DFT results

P bound to the Ti vacancy in TiAl in P4/mmm (P next to 7 Ti and 5 Al, one Al atom moved from its own site to a site of Ti) was studied in DFT-r2SCAN (remark: not checked against measurements; run without spin, though r2SCAN would give the crystal moments), where its ZPE-uncorrected E_bind(P_i–vacancy) with attraction taken as positive equals 3.37 eV and its E_b of interstitial P to the vacancy (with ZPE, E_b > 0 for attraction) equals 3.42 eV.
a single gas-phase pair of neutral Ga and Au atoms (lowest electronic state found, relative to the separate atoms) was studied in scalar-relativistic Hartree-Fock (remark: not checked against measurements), where its interaction energy at a separation of 1.4 Å equals 32.19 eV, its interaction energy at a separation of 1.5 Å equals 20.04 eV, its interaction energy at a separation of 1.6 Å equals 12.21 eV, its interaction energy at a separation of 1.8 Å equals 3.882 eV, its interaction energy at a separation of 2 Å equals 0.432 eV and its interaction energy at a separation of 2.2 Å equals -0.917 eV.
An In atom (bonded to 5 O at 2.04 to 2.18 Å) in amorphous oxide of In and Zn in the atomic ratio 5:1 (defect-free, quenched sample 1) was studied in HSE06 on r2SCAN geometries (remark: such values missed their lab check, which had only other elements; a learned potential made the glass), where its C_Q (e²qQ/h) of ¹¹⁵In equals -246 MHz.
O vacancy in the vicinity of the a-InGaZnO4/a-SiO2 interface (model no. 2) (5.4 Å into the amorphous SiO2 from interface 1, total charge 0, reaction: Si-Si + NH3 → Si-NH2 + H-Si) was studied in r2SCAN+rVV10 (remark: one path at one site in one model; not checked against measurements), where its activation barrier in the forward direction equals 2.51 eV, its reverse barrier equals 1.96 eV and its E_FS − E_IS equals 0.55 eV.
the gas-phase dissociation SiCl3(NEt2)⁻ → SiCl2(NEt2)⁻ + Cl was studied in ωB97M-V//ωB97X-D3(BJ) (remark: not checked against measurements), where its ΔE of dissociation at 0 K equals 2.61 eV.
the gas-phase dissociative ionization e⁻ + ZnEt(OiPr) → ZnEt + OiPr⁺ (rearranged) + 2 e⁻ was studied in r2SCAN-D4//ωB97X-D3(BJ) (remark: not checked against measurements), where its thermodynamic energy threshold E_thr at 0 K equals 9.27 eV.
the aqueous cleavage of the Si-O bond of Si(OH)3-OH by OH⁻ (3 further explicit waters, etchant at 1 mol/L, associative path) was studied in ωB97M-V/SMD//B3LYP-D4 (remark: this method missed its lab check), where its electronic energy of the entrance-channel complex relative to the separated-reactant asymptote equals -87.2 kJ/mol, its electronic energy of the Si–O bond-forming first transition state with respect to the separated reactants equals -36.8 kJ/mol, its electronic energy ΔE of the addition intermediate referenced to the free reactants equals -73.1 kJ/mol, its electronic energy of the silicon–oxygen bond cleavage transition state (TS2) referenced to the infinitely separated reactants equals -39.7 kJ/mol and its electronic energy of the product complex relative to the isolated reactants equals -82.4 kJ/mol.
Within rev-vdW-DF2, CH3O-covered Al/Ni-terminated NiAl(110) (0.94 nm² cell) (remark: not checked against measurements; the surface itself rearranges) is found to have an adlayer formation energy per adsorbate at 8.5 nm⁻², from CH4(g), H2O(g) and H2(g) of 0.25 eV and an adlayer formation energy per adsorbate at 9.6 nm⁻², from CH4(g), H2O(g) and H2(g) of 0.33 eV.
The reaction C2H3O2* + NH3 → AcOH + NH2* at a full inhibitor layer of acetic acid (bound by AcOH → C2H3O2* + ½ H2; 6.7 per nm²) on Cu(111) (clean surface) (1.48 nm² cell, gas at 10 Pa) was studied in transition-state theory on optB88-vdW//r2SCAN+rVV10 (remark: r2SCAN+rVV10 missed its lab check on layers' densities and losses; other bonds change too), where its decadic logarithm of the reaction probability per incident molecule at 250 °C equals -8.7.
An O atom (in CHO2; bonded to C, and to Zr of the surface; one of 2 alike) of reacted HCOOH (split into CHO2 (on Zr) and H (on O)) on hydroxylated (-111) face of monoclinic-phase ZrO2 bearing 4.5 bridging OH groups per square nanometer (coverage 0.75 per nm²) was studied in r2SCAN ΔSCF on r2SCAN+rVV10 geometries (remark: not checked against measurements; other products may be lower), where its E_B(O 1s) − E_B(O 1s, O bonded to C in HCOOH gas) equals -1.75 eV, its ΔBE_initial(O 1s) vs. O bonded to C in HCOOH(g) equals 0.31 eV and its O 1s BE shift due to final-state effects, referenced to O bound to C in HCOOH vapor equals -2.06 eV.
Within DFT-PBEsol, the monoclinic polymorph of Hf0.25Zr0.75O2 (space group P21/c) (stress-free, one quasi-random Zr24Hf8O64 cell) (remark: not checked against measurements) is found to have a mean electronic dielectric constant of 5.22.
Within DFT-r2SCAN, a Ga atom (bonded to 5 O; 3.47 Å from the defect) at an O vacancy holding one H (charge +1; as H on metal; the missing O was bonded to 4 Ga; nearest metals Ga at 1.8 Å, Ga at 2.1 Å, Ga at 2.2 Å, Ga at 2.3 Å and Ga at 3.4 Å) in amorphous Ga2O3 (remark: such values missed their lab check; a learned potential made the glass) is found to have a quadrupole interaction constant C_Q of the ⁷¹Ga nucleus of 9.9 MHz and an electric-field-gradient (EFG) asymmetry η of 0.74.
Within ωB97X-D3(BJ), the gas-phase abstraction Ir(MeCp)(cod) + CH3 → Ir(cyclo[C(CH2)CHCHCHCH])(cod) + CH4 (cod: 1,5-cyclooctadiene) is found to have a Hirshfeld charge of Ir in the first product of 0.20 e, a length of the newly formed C–H bond in the second product of 1.10 Å, a Mayer bond order of the second product's new carbon–hydrogen bond of 1.00 and a Hirshfeld charge on C in the second product of -0.17 e.
Within rev-vdW-DF2, the band of the bend of GeH bonded to three Si (mixed with the bend of GeH bonded to two Ge and Si; 2 modes per cell) on Si0.5Ge0.5(100), with OH on each dimer's Si and H on its Ge, on alternate sides of the row (1.2 nm² cell) (remark: not checked against measurements; one random arrangement of the alloy) is found to have an IR intensity per cell with the field normal to the surface of 1.4 km/mol.
Within PBE0-D3(BJ)//ωB97X-D3(BJ), ion-pair production in the gas phase (e + AsOF2 → AsF2⁺ + O⁻ + e) (remark: not checked against measurements) is found to have a thermodynamic energy threshold E_thr at 0 K of 11.15 eV.
Within rev-vdW-DF2, Ti(N(CH3)2)(NH2)Cp adsorbed on N/Ti-terminated TiN(100) (remark: this method missed its lab check) is found to have a formation energy (reference phases: Ti(s), CH4(g), NH3(g), H2(g)) of 3.43 eV.
the gas-phase ion-pair formation e⁻ + SeO2Br → SeOBr⁺ + O⁻ + e⁻ was studied in PBE0-D3(BJ)//ωB97X-D3(BJ) (remark: not checked against measurements), where its thermodynamic energy threshold E_thr at 0 K equals 10.51 eV.
Within r2SCAN-D4//ωB97X-D3(BJ), the gas-phase silylation Rh(acac)3 + SiH4 → Rh(SiH3)(acac)2 + Hacac (Hacac: acetylacetone (enol), acac: acetylacetonate) (remark: not checked against measurements; part of the path wasn't followed, so the barrier may be higher) is found to have an activation enthalpy at 298 K relative to the separated reactants on the singlet surface of 100.0 kJ/mol.
an O vacancy in amorphous In-Zn oxide (In:Zn = 1:3) (153-atom sample no. 2) was studied in DFT-r2SCAN (remark: a learned potential made the glass; not checked against measurements), where its ⟨E⟩ over all locally relaxed O sites minus E of the most stable configuration found, charge state +2 equals 1.55 eV and its width (σ) of the energy distribution over all O sites, q = +2, each only locally relaxed equals 0.59 eV.
Ruddlesden-Popper Sr3Ti2O7 with 2 La_Sr + 2 Al_Ti in a supercell of 2 formula units (lowest arrangement found, stress-free, space group P21/m, the ideal Ruddlesden-Popper cell's axes a ≤ b) was studied in DFT-PBEsol (remark: the same calculation in PBEsol on the r2SCAN+rVV10 structure missed its lab check; its symmetry isn't settled), where its a-axis high-frequency permittivity ε_∞ equals 4.86, its high-frequency dielectric constant along b equals 4.86 and its ε_∞ (E ∥ c) equals 4.68.
An In atom (bonded to 4 O; to 6 O without the defect; 2.39 Å from the defect) at an O vacancy (charge +2; the missing O was bonded to 3 In and 1 Ga; nearest metals In at 2.4 Å, In at 2.4 Å, In at 2.7 Å, Ga at 3.0 Å and Ga at 3.5 Å) in amorphous oxide of In and Ga in the atomic ratio 3:1 was studied in LAK on r2SCAN geometries (remark: such values missed their lab check, which had only other elements; a learned potential made the glass; includes a lasting rearrangement of the glass; the sign means little, as η is near 1), where its C_Q (e²qQ/h) of ¹¹⁵In equals -315 MHz.
Within r2SCAN+rVV10 with PBEsol's Born charges and ε∞, CaTiO3 crystallized in a perovskite lattice ((001) film clamped to the lattice of SrRuO3, space group Pmn21, pseudocubic axes a ≤ b, single domain at 0 K and fixed strain) (remark: this method missed its lab check; the cell is polar, so this may be a frozen ferroelectric's response; r2SCAN+rVV10 overestimates undoped CaTiO3's permittivity) is found to have a min. principal dielectric constant (static) of 40.5, an intermediate principal static dielectric constant of 61.2 and a static relative permittivity ε_r (maximum principal value) of 63.0.
one Bi atom on a freestanding ML h-BN membrane with a double-vacancy (DV) defect was studied in r2SCAN+rVV10 (remark: this method missed its lab check), where its depth of the deepest binding site below the free-atom energy (positive if bound) equals 4.93 eV, its energy at the penetration transition state, referenced to the free atom equals -2.26 eV, its energy relative to bulk Bi at its deepest site equals -2.38 eV, its energy of the penetration transition state referenced to bulk Bi equals 0.29 eV, its energy change from an adatom on the pristine sheet to the most stable site equals -4.75 eV and its relative energy of the pass-through transition state (zero: adatom on pristine sheet) equals -2.08 eV.
Within DFT-PBEsol, a freestanding 1.4 nm thick membrane with (111) surface orientation, made of Co in Fm-3m (7 atomic layers, 300 K, current along [1-21]) (remark: not checked against measurements) is found to have a Sharvin conductance per unit width of 24.3 G₀/nm, a ballistic conductance per unit cross-sectional area of 1.34 ×10¹⁵ S/m², a ballistic conductance per area normalized to the bulk value of 0.801, a conductivity relative to bulk at the same constant relaxation time of 0.797 and a ratio of majority-spin to total ballistic conductance of 37 %.
Within transition-state theory on HSE06-D3(BJ)//r2SCAN+rVV10 with a ωB97M-V cluster correction, the etch step (*N)SiF3 + HCl(g) → *NH + SiClF3(g) (HCl breaking the last Si-N back bond; once the site has reacted with 2 HF) on β-Si3N4(0001) with OH and NH coverages of 6.0 and 6.0 nm⁻² (1.50 nm² cell) (remark: r2SCAN+rVV10 missed its lab check on barriers; the reference surface relaxed to a lower form; the surface is metastable, as it has a lower form) is found to have a common logarithm of the rate in s⁻¹ per empty site for crossing the barrier from the gas at 1 Torr and 25 °C of -10.6, a common logarithm of the rate in s⁻¹ per empty site for crossing the barrier from the gas at 1 Torr and 250 °C of -5.1, a common logarithm of the rate in s⁻¹ per empty site for crossing the barrier from the gas at 1 Torr and 600 °C of -2.1, a log10(k/s⁻¹) for barrier crossing from the adsorbed state at 25 °C of -7.3, a log10(k/s⁻¹) for barrier crossing from the adsorbed state at 250 °C of 1.0 and a log10(k/s⁻¹) for barrier crossing from the adsorbed state at 600 °C of 5.5.
Within ωB97M-V/SMD//B3LYP-D4 with 12 explicit outer waters, the aqueous half-reaction [Fe(NH3)3(H2O)3]³⁺ + e⁻ ⇌ [Fe(NH3)3(H2O)3]²⁺ (remark: the method's mean absolute error on like measurements is 0.19 V) is found to have a standard redox potential (vs. SHE) of 1.00 V.
Within HISS, V_Si near the interface of a pseudomorphic Si0.75Ge0.25 epilayer on Si(001) (2.0 Å into the Si from interface 1, at a site bonded to 4 Si) (remark: one site in one model; a nearby site is lower; a lower state of another sort isn't counted; the same calculation in HSE06 missed its lab check) is found to have a +1/0 trap level above the Si0.75Ge0.25 valence band edge of 0.17 eV, a 0/-1 trap level above the Si0.75Ge0.25 valence band edge of 0.59 eV and a -1/-2 trap level above the Si0.75Ge0.25 valence band edge of 0.93 eV.
Within r2SCAN+rVV10//rev-vdW-DF2, SiCl(ads) + H(ads) → HCl(ads) + Si(ads) on Si-terminated TaSi2(10-12) (remark: the same calculation in rev-vdW-DF2 missed its lab check) is found to have a ΔE‡ from the separately adsorbed reactants of 1.99 eV.
Within B2GP-PLYP-D3(BJ)//ωB97X-D3(BJ), the gas-phase dissociation SiF3(OSiMe3) → SiF2(OSiMe3) + F (remark: not checked against measurements) is found to have a bond strength (BDE, 0 K) of 6.99 eV.
Within transition-state theory on rev-vdW-DF2//r2SCAN+rVV10, Mo(CO)6 adsorbed on a full inhibitor layer of isopropanol (bound by iPrOH + OH* → C3H7O* + H2O; 3.6 per nm²), less one molecule per cell, on amorphous Al2O3 with 7.2 OH per nm² (1.11 nm² cell) (remark: not checked against measurements; one patch of a glass that a learned potential made; the slab has a lower form; with estimated vibrations) is found to have an Arrhenius activation energy for molecular desorption (250 °C) of 0.38 eV, a log10 of the molecular desorption rate constant in s⁻¹ at 150 °C of 11.9 and a log10 of the molecular desorption rate constant in s⁻¹ at 250 °C of 12.7.
Within rev-vdW-DF2, Mo(HCl)NCl2 adsorbed on Mo/N-terminated β-Mo2N(001) (remark: a bond is so stretched that an adsorbate may be little more than its pieces) is found to have a shortest Mo(adsorbate)–Mo(surface) bond length of 2.71 Å, a minimum adsorbate–surface Cl–Mo distance of 2.50 Å, a minimum adsorbate–surface N–Mo distance of 2.05 Å, an internal Cl-H bond length of the adsorbate of 1.34 Å, a max. Mo-Cl bond length (adsorbate) of 2.45 Å and an internal Mo-N bond length of the adsorbate of 1.72 Å.
Within r2SCAN + T-matrix and Boltzmann transport, Fe on In's site in ZnInGaO4 in R3m (ordered model, neutral, 5 unpaired electrons, 1e20 defects/cm³, averaged over directions) (remark: this method missed its lab check; leaves out scattering by the defect's spin or reorientation; the real, disordered material conducts heat much less well; probably a little high, from the phonon mesh) is found to have a suppression of the phonon thermal conductivity at 300 K of 5.1 % and a defect-induced thermal resistivity at 300 K of 2.2 m K/kW.